Simulation summary

compound	space group	system	functional	remark	result
Cu (copper)	No. 225	Mn solute atom at the (111) surface, unreconstructed stepped (332) slab, type-B close-packed step edge with a triangular microfacet, terraces 11.7 Å across, 7.6 Å of step per Mn atom	RPBE on rescaled PBEsol geometries	not checked against measurements; the binding is too near zero to tell its sign	terrace-to-step segregation energy (lowest-energy site on each, positive for enrichment at steps) 0.01 eV; shift in step-edge energy per unit length for terrace-to-step transfer of manganese -2 meV/Å; base-10 logarithm of the occupation of the most favourable step site relative to the most favourable terrace site (dilute Boltzmann approximation, 25 °C) 0.2; base-10 logarithm of the occupation of the most favourable step site relative to the most favourable terrace site (dilute Boltzmann approximation, 200 °C) 0.2; base-10 logarithm of the occupation of the most favourable step site relative to the most favourable terrace site (dilute Boltzmann approximation, 400 °C) 0.1
Ru (ruthenium metal)	No. 194	Sn solute atom at the (0001) surface, one Sn atom for each 8.1 Å of step, square-microfaceted close-packed A step, on a non-reconstructed (011̄9) vicinal face whose terraces average 10.5 Å across and are bounded alternately by A and B steps	r2SCAN+rVV10 on rescaled PBEsol geometries	not checked against measurements	terrace-to-step segregation energy (lowest-energy site on each, positive for enrichment at steps) 0.35 eV; shift in step-edge energy per unit length for terrace-to-step transfer of tin -43 meV/Å; base-10 logarithm of the occupation of the most favourable step site relative to the most favourable terrace site (dilute Boltzmann approximation, 25 °C) 5.9; base-10 logarithm of the occupation of the most favourable step site relative to the most favourable terrace site (dilute Boltzmann approximation, 200 °C) 3.7; base-10 logarithm of the occupation of the most favourable step site relative to the most favourable terrace site (dilute Boltzmann approximation, 400 °C) 2.6